First-principles data

| Crystal | Case | Method | Remark | Adsorbate binding energy E_b (more negative = stronger binding) [eV] |
|---|---|---|---|---|
| (benzene)(1,3-cyclohexadiene)ruthenium adsorbed on hydroxylated monoclinic HfO2(-111), with 2.3 terminal OH and 2.3 bridging OH per nm² | molecular adsorption, coverage 0.76 nm⁻² | HSE06-D3//r2SCAN+rVV10 | not checked against measurements | -1.11 |
| adsorbed NO on a dried amorphous SiO₂ surface having strained, exposed Si atoms and 1.4 free OH groups per nm² | molecular adsorption, coverage 0.69 nm⁻² | ωB97M-V//r2SCAN+rVV10 | the same calculation in r2SCAN+rVV10 missed its lab check; one small patch, and a learned potential made the glass; the surface is metastable, as it has a lower form | -0.24 |